First-principles data

Formula; Space group; Case; Theory; Remark; Formation energy E_f [eV]
SnGe₂N₄; No. 6; neutral antisite Ge on the Sn sublattice (Ge_Sn) (site 2 of 2), 28-atom cell, from the pure elements; WC; doubtful: it includes the strain energy of another functional's geometry; -1.13
Ag₅Pb₂O₆; No. 162; neutral interstitial N (Nᵢ), 26-atom cell, from the pure elements; PBEsol; -; 2.68
WC-type tantalum(IV) carbide; -; neutral interstitial H (Hᵢ), 36-atom cell, Ta-rich; PBE; doubtful: it includes the strain energy of another functional's geometry; -0.05
AuCrV₂O₇; No. 5; neutral Cr interstitial (Crᵢ), 33-atom cell, from the pure elements; PBEsol; -; 0.76
SnGe3Si2N8; Pm; neutral N vacancy (site 2 of 8), 28-atom cell, from the pure elements; PBE; -; 1.67
CuAgAl2Se4; I-4; neutral Al vacancy (site 1 of 2), 32-atom cell, from the pure elements; PBEsol; -; 3.47
Pd2As; P31m; neutral Pd vacancy (11-fold site), 27-atom cell, As-rich; r2SCAN; -; -0.02
Mg2TiGeO6; R3; neutral O interstitial, 40-atom cell, from the pure elements; PBE; -; 1.83
Ge₂BiSbTe₅; No. 1; neutral Sb-site vacancy (V_Sb) (site 2 of 2), 36-atom cell, from the pure elements; r²SCAN+SOC; doubtful: it includes the strain energy of another functional's geometry; 0.57
ordered Ge₀.₆Si₀.₄; No. 166; neutral Si interstitial (Siᵢ), 30-atom cell, Ge-rich; PBEsol; -; 2.97
ordered MoS₀.₂₅Se₁.₇₅; No. 156; neutral Mo-site vacancy (V_Mo) (site 1 of 4), 36-atom cell, from the pure elements; PBE+D3(BJ); -; 5.35
Cd₆Se₅Te; No. 156; neutral antisite Te on the Se sublattice (Te_Se) (site 5 of 5), 36-atom cell, from the pure elements; r2SCAN; -; 0.45
copper; -; neutral Cu interstitial (Cuᵢ), 27-atom cell, from the pure elements; EAM (force field); -; 3.32
ordered Zr₀.₅Ti₀.₅H₂; No. 12; neutral interstitial O (Oᵢ), 24-atom cell, from the pure elements; SevenNet-l3i5 (machine-learned potential); doubtful; -2.41
ordered W₀.₅Mo₀.₅Si₂; No. 67; neutral interstitial N (Nᵢ), 36-atom cell, from the pure elements; PBEsol; -; 2.66
Ga₂CS; No. 160; neutral Ga interstitial (Gaᵢ), 28-atom cell, from the pure elements; PBEsol; -; 3.77
tetragonal silicon(IV) sulfide; -; neutral S-site vacancy (V_S), 24-atom cell, Si-rich; PBEsol; -; 1.21
PdCo₃Si₈; No. 65; neutral Si-site vacancy (V_Si) (next to 4 Co and 6 Si), 24-atom cell, from the pure elements; MACE-MPA-0 (machine-learned potential); -; 1.67
ordered Hf₀.₂₅Zr₀.₇₅O₂; No. 38; neutral antisite Hf on the Zr sublattice (Hf_Zr) (site 1 of 2), 24-atom cell, from the pure elements; SevenNet-l3i5 (machine-learned potential); -; -0.58
BaMn₂Sb₂; No. 139; neutral interstitial H (Hᵢ), 25-atom cell, from the pure elements; r2SCAN; -; 0.70
GaBAs2; R3m; neutral As-on-B antisite, 28-atom cell, from the pure elements; r2SCAN; -; 0.79
ZrSn₃S₈; No. 166; neutral Sn-site vacancy (V_Sn), 24-atom cell, from the pure elements; PET-MAD-S 1.6 (machine-learned potential); -; 2.95
CoPdTe₄; No. 10; neutral antisite Pd on the Co sublattice (Pd_Co), under -1.6% of biaxial strain in the (001) plane ({10-10} on the underlying hexagonal axes), 24-atom cell, from the pure elements; PET-OMat-S (machine-learned potential); -; -0.27
ordered Cd₀.₅Hg₀.₅Se; No. 115; neutral antisite Hg on the Cd sublattice (Hg_Cd), 32-atom cell, from the pure elements; r2SCAN; doubtful: it includes the strain energy of another functional's geometry; 1.04